{"formula": "SnAlBaH", "sg": "P3m1, No. 156", "xc": "DFT-LDA", "hole mass (harmonic mean over directions) [m_e]": 0.263}
{"formula": "CuAlTe2", "sg": "Pm", "xc": "r2SCAN+D3(BJ)-ATM+SOC", "hole mass (harmonic mean over directions) [m_e]": 0.366}
{"formula": "B3Al2P2Sb3", "sg": "R3m, No. 160", "xc": "DFT (PBEsol)", "hole mass (harmonic mean over directions) [m_e]": 0.290}
{"formula": "Cs2SI4", "sg": "I4/mmm, No. 139", "xc": "DFT (r2SCAN)", "remark": "doubtful", "hole mass (harmonic mean over directions) [m_e]": 4.571}
{"formula": "half-Heusler CoTiAs", "xc": "OFR2", "remark": "doubtful", "hole mass (harmonic mean over directions) [m_e]": 0.694}
{"formula": "Zn2AsBr", "sg": "I-42d", "xc": "r2SCAN+rVV10", "hole mass (harmonic mean over directions) [m_e]": 0.698}
{"formula": "SrCa2Zr3N6", "sg": "C2/m", "xc": "vdW-DF2", "hole mass (harmonic mean over directions) [m_e]": 0.433, "energy of mixing from CaZrN2 and SrZrN2 in the R-3m structure [meV/atom]": 13.26}
{"formula": "AgAcOTe", "sg": "P4/nmm, No. 129", "xc": "TM", "hole mass (harmonic mean over directions) [m_e]": 0.354}
{"formula": "MgCdSi2SbAs3", "sg": "P1", "xc": "DFT (r2SCAN)", "hole mass (harmonic mean over directions) [m_e]": 0.214, "highest zone-centre vibration of the computed cell [cm⁻¹]": 377.7, "energy of mixing from MgCdSi2As4 and MgCdSi2Sb4 in the I-4 structure [meV/atom]": 15.57}
{"formula": "CdAg2SiO4", "sg": "I-42m, No. 121", "xc": "N12", "remark": "doubtful", "hole mass (harmonic mean over directions) [m_e]": 1.870}
{"formula": "MnZnCl2", "sg": "C2/m", "xc": "DFT (r2SCAN)", "hole mass (harmonic mean over directions) [m_e]": 0.563, "highest zone-centre vibration of the computed cell [cm⁻¹]": 265.8, "largest spin moment on one atom [μB]": 4.547}
{"formula": "ordered MgS0.2Se0.8", "sg": "R3m, No. 160", "xc": "optB88-vdW", "hole mass (harmonic mean over directions) [m_e]": 0.639}